Computed values

| compound | case | functional | remark | result |
|---|---|---|---|---|
| CH2CNC adsorbed on the Ru(0001) surface | - | rev-vdW-DF2 | - | shortest bond from adsorbate C to surface Ru 2.00 Å; shortest bond from adsorbate N to surface Ru 2.17 Å; longest C-N bond length within the adsorbate 1.41 Å; C-C bond length within the adsorbate 1.45 Å; longest C-H bond length within the adsorbate 1.10 Å |
| SiCl$_4$ adsorbed on amorphous HfO$_2$ (F: 6.7 nm⁻²) | coverage 0.84 per nm², reacted: split into SiCl3 (on O) and Cl (on Hf), 1 Si-Cl bond opened | ωB97M-V//r²SCAN+rVV10 | not checked against measurements; one small patch, and a learned potential made the glass; the surface is metastable, as it has a lower form; other products may be lower | reactive adsorption energy from the gas (negative if exothermic) -1.49 eV |
| the gas-phase dissociation FeOBr2⁻ → FeOBr⁻ + Br | - | ωB97M-V//ωB97X-D3(BJ) | not checked against measurements; unsure, as CCSD(T) disagrees | dissociation energy at 0 K 3.06 eV |
| amorphous 1:1:2 indium-gallium-zinc oxide | O atom (bonded to 1 In, 2 Ga and 1 Zn at 1.88 to 2.32 Å), defect-free, melt-quenched sample 1 | r²SCAN | such values missed their lab check; a learned potential made the glass | quadrupole coupling C_Q of ¹⁷O -2.55 MHz; field-gradient asymmetry η 0.85 |